Relaxed structures from a DFT study of a free-standing (101) film of 10 cation layers cut from rutile (P42/mnm) GeO2; bare

They can include metastable forms, forms that only their symmetry keeps from distorting, and reference structures, such as a clean host or a free molecule. Many lattices were held, and may come from another functional. Learned potentials proposed many of the starting structures, and made any amorphous part.

A film (20 Ge and 40 O atoms), relaxed in r2SCAN+rVV10:
60
Lattice="4.4042 0 0 0 5.2593 0 0 0 37.8" pbc="T T F"
O 2.802 1.578 7.023
O 2.93 4.211 7.099
Ge 2.271 0.255 8.065
Ge 2.326 2.905 8.093
O 1.042 4.213 8.733
O 1.273 1.598 8.947
O 3.219 0.225 9.681
O 3.342 2.848 9.665
Ge 0.027 4.184 10.362
Ge 2.196 1.536 10.57
O 0.92 0.362 11.24
O 1.244 3.015 11.242
O 3.1 1.676 12.149
O 3.497 4.3 12.08
Ge 4.403 0.473 12.876
Ge 2.193 3.161 12.873
O 0.877 1.973 13.621
O 1.318 4.612 13.638
O 3.532 0.567 14.541
O 3.073 3.208 14.535
Ge 0.003 2.058 15.277
Ge 2.204 4.687 15.296
O 1.337 0.92 16.031
O 0.865 3.549 16.028
O 3.541 2.128 16.948
O 3.066 4.757 16.958
Ge 2.202 0.994 17.696
Ge 0.001 3.619 17.694
O 1.341 2.489 18.436
O 0.862 5.116 18.436
O 3.064 1.064 19.363
O 3.543 3.691 19.363
Ge 2.203 2.561 20.104
Ge 0 5.186 20.103
O 0.863 1.423 20.841
O 1.338 4.052 20.85
O 3.538 0.002 21.768
O 3.066 2.632 21.77
Ge 0 1.494 22.503
Ge 2.203 4.123 22.521
O 1.328 0.354 23.258
O 0.869 2.972 23.264
O 3.518 1.568 24.161
O 3.077 4.206 24.178
Ge 2.198 0.446 24.923
Ge 4.392 3.018 24.926
O 1.292 1.878 25.719
O 0.895 4.503 25.65
O 3.12 0.557 26.559
O 3.443 3.163 26.557
Ge 4.395 4.643 27.229
Ge 2.226 1.995 27.437
O 1.014 0.693 28.118
O 1.137 3.33 28.134
O 3.472 4.579 28.852
O 3.241 1.964 29.066
Ge 0.065 0.662 29.735
Ge 0.12 3.271 29.706
O 0.725 1.965 30.7
O 0.595 4.597 30.777

A film (20 Ge and 40 O atoms), relaxed in r2SCAN+rVV10:
60
Lattice="4.4042 0 0 0 5.2593 0 0 0 37.6" pbc="T T F"
O 3.65 1.35 7.015
O 2.951 3.979 7.015
Ge 2.53 0.198 7.874
Ge 4.072 2.827 7.874
O 1.403 1.483 8.543
O 0.795 4.113 8.543
O 3.108 0.091 9.594
O 3.493 2.72 9.594
Ge 2.155 1.57 10.278
Ge 0.042 4.199 10.278
O 0.871 0.438 11.026
O 1.327 3.068 11.026
O 3.051 1.645 11.951
O 3.552 4.275 11.951
Ge 4.391 0.515 12.694
Ge 2.212 3.144 12.694
O 0.854 2.015 13.426
O 1.345 4.645 13.426
O 3.545 0.584 14.366
O 3.059 3.214 14.366
Ge 0.001 2.085 15.099
Ge 2.199 4.715 15.099
O 1.344 0.956 15.836
O 0.856 3.586 15.835
O 3.547 2.152 16.769
O 3.058 4.782 16.769
Ge 2.202 1.023 17.507
Ge 4.403 3.652 17.505
O 1.343 2.523 18.243
O 0.857 5.151 18.244
O 3.06 1.092 19.175
O 3.544 3.72 19.175
Ge 2.201 2.591 19.913
Ge 4.402 5.217 19.913
O 0.86 1.457 20.649
O 1.338 4.085 20.658
O 3.538 0.032 21.579
O 3.063 2.663 21.58
Ge 4.402 1.527 22.311
Ge 2.201 4.156 22.331
O 1.328 0.391 23.066
O 0.866 3.009 23.072
O 3.517 1.606 23.97
O 3.074 4.244 23.988
Ge 2.196 0.487 24.731
Ge 4.389 3.059 24.735
O 1.29 1.921 25.527
O 0.892 4.546 25.458
O 3.116 0.601 26.368
O 3.44 3.206 26.366
Ge 4.39 4.687 27.037
Ge 2.22 2.04 27.246
O 1.009 0.741 27.926
O 1.132 3.378 27.943
O 3.467 4.628 28.661
O 3.235 2.013 28.875
Ge 0.06 0.713 29.543
Ge 0.115 3.322 29.515
O 0.719 2.016 30.509
O 0.591 4.649 30.585

A film (20 Ge and 40 O atoms), relaxed in r2SCAN+rVV10:
60
Lattice="4.4042 0 0 0 5.2593 0 0 0 37.4" pbc="T T F"
O 3.652 1.283 7.011
O 2.957 3.913 7.011
Ge 2.527 0.132 7.868
Ge 4.082 2.761 7.868
O 1.405 1.429 8.534
O 0.8 4.059 8.534
O 3.108 0.036 9.587
O 3.501 2.665 9.587
Ge 2.159 1.519 10.269
Ge 0.046 4.149 10.269
O 0.872 0.39 11.015
O 1.333 3.019 11.015
O 3.052 1.594 11.944
O 3.557 4.224 11.944
Ge 4.394 0.467 12.685
Ge 2.215 3.097 12.685
O 0.855 1.971 13.416
O 1.349 4.6 13.416
O 3.549 0.538 14.358
O 3.059 3.168 14.358
Ge 0.003 2.044 15.09
Ge 2.201 4.673 15.09
O 1.348 0.918 15.825
O 0.856 3.548 15.825
O 3.551 2.114 16.762
O 3.057 4.744 16.762
Ge 2.204 0.989 17.497
Ge 0.001 3.619 17.497
O 1.349 2.496 18.231
O 0.856 5.125 18.23
O 3.058 1.063 19.168
O 3.551 3.693 19.168
Ge 2.203 2.569 19.902
Ge 0.002 5.199 19.902
O 0.856 1.444 20.637
O 1.35 4.074 20.637
O 3.551 0.011 21.574
O 3.059 2.641 21.574
Ge 0 1.515 22.309
Ge 2.206 4.145 22.309
O 1.348 0.391 23.041
O 0.858 3.021 23.041
O 3.553 1.589 23.983
O 3.059 4.218 23.983
Ge 2.193 0.462 24.714
Ge 0.014 3.092 24.714
O 1.356 1.964 25.456
O 0.852 4.594 25.456
O 3.076 0.54 26.383
O 3.536 3.169 26.383
Ge 2.249 2.039 27.13
Ge 4.362 4.669 27.13
O 0.909 0.892 27.812
O 1.3 3.522 27.812
O 3.004 2.129 28.864
O 3.609 4.758 28.865
Ge 0.329 0.793 29.532
Ge 1.881 3.423 29.531
O 0.757 2.272 30.389
O 1.452 4.901 30.389
